DFT results

thermally driven ALD of molybdenum on Mo(110) with [MoCp(η3-C3H5)(CO)2] in the first half-cycle and N$_2$H$_4$ in the second, doses: 10 Pa for 2 s then 100 Pa for 10 s, with 5 s purges by a mean-field microkinetic model on RPBE//rev-vdW-DF2 (worse than guessing on published processes) (remark: this model missed its lab check; the precursor already loosens a ligand as it lands; the model has no sink for the precursor's carbon, so any that stays limits growth; saturation is unsure, as dense layers rebuild the surface; no growth of Mo, with solid C favoured; that may be false, as this functional puts deposition too far uphill) => net Mo growth per cycle (100 °C) 0.00 atoms/nm², net Mo growth per cycle (200 °C) 0.00 atoms/nm², net Mo growth per cycle (300 °C) 0.00 atoms/nm²